Calculated properties

| crystal | functional | E_f (relative to the atom in c-Si) [eV] | migration energy [eV] |
|---|---|---|---|
| Si migration via O-Si⁴⁺-O at the Si(110)/SiO2 interface under -4.0% strain (model C, around site 29, Si-O-Si angles 155° and 155°) | PET-MAD (a learned potential) | 5.55 | 0.638 |